Within r2SCAN, HfNbV4 (F-43m) is found to have an ε1 at 633 nm of 3.2 and an imaginary permittivity ε″ at 633 nm of 39.
Within r2SCAN, PdZn₁₁In (C2/m, no. 12) is found to have an ε1 at 633 nm of -29 and an imaginary permittivity ε″ at 633 nm of 30.
Within r2SCAN, CuInO₃ (R3m, no. 160) is found to have an ε1 at 633 nm of 2.7 and an imaginary permittivity ε″ at 633 nm of 4.4.
Within r2SCAN, Sc₂HfPd₅ (Pbam, no. 55) is found to have an ε1 at 633 nm of -0.20 and an imaginary permittivity ε″ at 633 nm of 15.
La₄RhSb (C2/c, no. 15) was studied in r2SCAN, where its ε1 at 633 nm equals -1.3 and its imaginary permittivity ε″ at 633 nm equals 16.
CaMgGa (Pmmn, no. 59) was studied in r2SCAN, where its ε1 at 633 nm equals -12 and its imaginary permittivity ε″ at 633 nm equals 29.
Within r2SCAN, Mn2CuGa4 (I4/mmm) is found to have an ε1 at 633 nm of -1.1 and an imaginary permittivity ε″ at 633 nm of 16.
Within r2SCAN, Y₄GeSe₃ (I4/mmm, no. 139) is found to have an ε1 at 633 nm of 4.3 and an imaginary permittivity ε″ at 633 nm of 5.3.
Hf2Mn2Al (P4/mbm) was studied in r2SCAN, where its ε1 at 633 nm equals -0.91 and its imaginary permittivity ε″ at 633 nm equals 23.
Y3Mg3PdCuAl (P-6) was studied in r2SCAN, where its ε1 at 633 nm equals -7.3 and its imaginary permittivity ε″ at 633 nm equals 21.
Within r2SCAN, Ag₃Ga₂Al₄ (P-1, no. 2) is found to have an ε1 at 633 nm of -26 and an imaginary permittivity ε″ at 633 nm of 21.
elemental bismuth-IV was studied in r²SCAN+rVV10, where its ε1 at 633 nm equals -24 and its imaginary permittivity ε″ at 633 nm equals 30.
Within r2SCAN, ScPd5P (P4/mmm) is found to have an ε1 at 633 nm of 2.7 and an imaginary permittivity ε″ at 633 nm of 33.
HfNb₂C₃ (Immm, no. 71) was studied in r2SCAN, where its ε1 at 633 nm equals -0.37 and its imaginary permittivity ε″ at 633 nm equals 7.9.
Within r2SCAN, Sc2Mo4Al3C3 (Cmcm) is found to have an ε1 at 633 nm of 0.16 and an imaginary permittivity ε″ at 633 nm of 19.
Sc2Zr2Rh3 (R-3m) was studied in r2SCAN, where its ε1 at 633 nm equals 1.8 and its imaginary permittivity ε″ at 633 nm equals 19.